Computed values

cubic CsVN2 (space group Fd-3m, cubic) | r2SCAN+rVV10 | density 4.94 g/cm³ | energy above competing phases -198 meV/atom | cohesive energy 4.85 eV/atom
orthorhombic CoPd5Ge3 (space group Amm2, orthorhombic) | r²SCAN | largest atomic moment 1.45 μB | magnetisation 0.12 T | size of the spin polarisation at Fermi level 38 % | lead of parallel spins over the best other order 39 meV per magnetic atom
Cr2CoGa (space group P-3m1) | r²SCAN | density 7.65 g/cm³ | energy above competing phases -1 meV/atom | cohesive energy 3.73 eV/atom | states at Fermi level 0.35 per eV per atom
cubic ScCoPdIn (space group F-43m, cubic) | r²SCAN | density 8.16 g/cm³ | energy above competing phases 42 meV/atom | cohesive energy 4.38 eV/atom | states at Fermi level 0.33 per eV per atom
orthorhombic V7W2Ge (space group Cmmm, orthorhombic) | r²SCAN | net magnetic moment 0.0 μB/atom
SrHgSb2O7 (space group Imma) | G₀W₀@r2SCAN | computed excess of the least direct gap over the band gap by G0W0, before the exciton 0.62 eV
NiIrCl5 (space group C2/c) | r2SCAN+U+rVV10 | computed band gap 1.8 eV
MoNiIrSi2 (space group Pbcm) | the learned potential PET-OMATPES, at its own relaxed structure and not DFT's | volume in a learned potential, at its own relaxed structure 13.21 Å³ per atom | formation energy in a learned potential, at its own relaxed structures -0.450 eV per atom | energy above rivals in a learned potential, at its own relaxed structures 132 meV per atom